Computed values

r2SCAN+U predicts that the vanadium oxide VO<sub>2</sub> (space group Pna2<sub>1</sub>) has a largest atomic moment of 0.83 μB, a magnetisation of 0.35 T and a lead of parallel spins over the best other order of 16 meV per magnetic atom.